native cobalt oxide, modelled as wurtzite CoO(0001) with 5.7 bridging OH/nm², reaction HfCl4 → HfCl3* + Cl* at a full inhibitor layer of butanethiol (bound by BuSH + OH* → C4H9S* + H2O; 5.7 per nm²), less one molecule per cell,, A = 1.40 nm² per cell; r2SCAN+rVV10 (remark: not checked against measurements; in the adsorbed product the ligand only bridges to the surface; other bonds change too); final-state energy with products adsorbed, relative to reactants at infinite separation -1.17 eV
the reaction CH3CH2C* → CH3CHC* + H* on Si-terminated IrSi(011) (axes b < a < c); r2SCAN+rVV10//rev-vdW-DF2 (remark: not checked against measurements); reaction energy with each species adsorbed separately -0.22 eV